DFT results

At the RPBE//rev-vdW-DF2 level, the reaction AlH(Me-amd)* → Al(Me-amd)* + H* on Al/Cu-terminated θ-CuAl2(101) (Me-amd: N,N'-dimethylacetamidinate) shows a forward activation barrier from the adsorbed reactant of 0.15 eV.
At the optB88-vdW//rev-vdW-DF2 level, the reaction RhCp(CO)2* → Rh(CO)2* + (Cp)* on Rh(111) precovered with 5.7 CO per nm² (1.57 nm² cell) (remark: the same calculation in rev-vdW-DF2 missed its lab check on clean surfaces' barriers; DFT didn't follow the whole path) shows a forward activation barrier from the adsorbed reactant of 0.68 eV and a TS energy vs. gas-phase reactant of -2.79 eV.
At the optB88-vdW//rev-vdW-DF2 level, the reaction Ni(EtCp)2* → Ni(EtCp)* + (EtCp)* on Al/Ni-terminated NiAl(110) precovered with 12.2 Al per nm² (1.64 nm² cell) (remark: the same calculation in rev-vdW-DF2 missed its lab check on clean surfaces' barriers; DFT didn't follow the whole path) shows a forward activation barrier from the adsorbed reactant of 0.84 eV and a TS energy vs. gas-phase reactant of -0.86 eV.
According to r²SCAN+rVV10//rev-vdW-DF2, the reaction Hf(NH2)CpCl* → Hf(HCl)Cp(NH)* on Hf/N-terminated HfN(100) (remark: the same calculation in rev-vdW-DF2 missed its lab check; the path's real top is probably higher; probably too high; only an estimate, as no saddle converged; the top lies below the separated reactants or products) has a forward activation barrier from the adsorbed reactant of 2.95 eV.
At the RPBE//rev-vdW-DF2 level, the reaction MoHCp2Cl* → MoCp2Cl* + H* on Mo(110) (remark: an adsorbate's ring lies on the surface, and has nearly left its metal) shows a forward activation barrier from the adsorbed reactant of 0.23 eV.
According to optB88-vdW//rev-vdW-DF2, the reaction Ir(hfac)(CO)2* → Ir(CO)2* + hfac* on Ir(211) precovered with 7.7 CO per nm² (1.82 nm² cell, hfac: hexafluoroacetylacetonate) (remark: the same calculation in rev-vdW-DF2 missed its lab check on clean surfaces' barriers; it may split as it lands; only an estimate, as no saddle converged) has a forward activation barrier from the adsorbed reactant of 0.41 eV.
At the rev-vdW-DF2 level, the reaction Ru(CH2CHCHCH2)(PhEt)* → Ru(cyclo[C(CHCH3)CHCHCHCHCH])(CH2CHCHCH2)* + H* on Ru(0001) precovered with 10.1 H per nm² (1.59 nm² cell, PhEt: ethylbenzene) (remark: this method missed its lab check on clean surfaces' barriers; an adsorbate's ring lies on the surface, and has nearly left its metal; the search may have missed a lower arrangement of the layer) shows a forward activation barrier from the adsorbed reactant of 0.46 eV.
At the optB88-vdW//rev-vdW-DF2 level, the step MoF* → Mo* + F* on the Si-terminated Mo3Si(110) surface with a F precoverage of 5.9 nm⁻² (1.35 nm² cell) (remark: the same calculation in rev-vdW-DF2 missed its lab check on clean surfaces' barriers; the layer rearranges into a higher form than its reference, and a lower one may exist; the barrier may be too high, as the path starts above the reactants' lowest state) shows a forward activation barrier from the adsorbed reactant of 1.05 eV.
At the RPBE//rev-vdW-DF2 level, SiHCH3(a) → CH3(a) + SiH(a), CoSi2(110), Co/Si termination shows a forward activation barrier from the adsorbed reactant of 0.98 eV.
According to rev-vdW-DF2, SiH3CH3(ads) → CH3(ads) + SiH3(ads) on NiSi(010) (Ni–Si termination, axis order b < a < c) (remark: this method missed its lab check) has a forward activation barrier from the adsorbed reactant of 0.93 eV and a TS energy vs. gas-phase reactant of 0.04 eV.
According to RPBE//rev-vdW-DF2, the loss of Cl from Al(N(CH3)2)Cl* to form Al(N(CH3)2)* and Cl* on the mixed Al/Ru termination of RuAl(110) has a forward activation barrier from the adsorbed reactant of 0.54 eV.
According to rev-vdW-DF2, the reaction CH2OH* → HCHO* + H* on Al/Cu-terminated η2-CuAl(001) (axes b < c < a) (remark: this method missed its lab check) has a forward activation barrier from the adsorbed reactant of 0.63 eV.
According to RPBE//rev-vdW-DF2, the reaction Al(N(CH3)2)2(acac)* → Al(N(CH3)2)(acac)* + N(CH3)2* on Al-terminated Ni2Al3(10-11) (acac: acetylacetonate) has a forward activation barrier from the adsorbed reactant of 0.40 eV and a TS energy vs. gas-phase reactant of -0.81 eV.
At the r²SCAN+rVV10//rev-vdW-DF2 level, the reaction cyclo[CH2CH2CHCHCH]* → CpH* + H* on Si-terminated ZrSi2(021) (axes c < a < b) (remark: the same calculation in rev-vdW-DF2 missed its lab check) shows a forward activation barrier from the adsorbed reactant of 1.18 eV.
At the r²SCAN+rVV10//rev-vdW-DF2 level, the reaction SiH3CH3* → CH3* + SiH3* on Ni-terminated δ-Ni2Si(100) (axes b < a < c) precovered with 2.9 CH2CHCH2 per nm² (1.05 nm² cell) (remark: the same calculation in rev-vdW-DF2 missed its lab check on clean surfaces' barriers; the layer rearranges into a higher form than its reference, and a lower one may exist; the barrier may be too high, as the path starts above the reactants' lowest state; an earlier saddle may be higher) shows a forward activation barrier from the adsorbed reactant of 1.41 eV and a reverse barrier referenced to the products adsorbed separately of 1.13 eV.